DFT results

Sn2CGe in P3m1
functional: PET-OMat-S (machine-learned potential)
E_form: 0.5 eV atom⁻¹